First-principles data

| Formula | Symmetry | Case | Method | Calculated E_g [eV] |
|---|---|---|---|---|
| hydrogen bromide phase III | - | external pressure of 0.5 GPa | HSE06+D3 | 6.00 |
| Ge1 Mo2 Si3 | P4mm, no. 99 | - | LDA | 0.00 |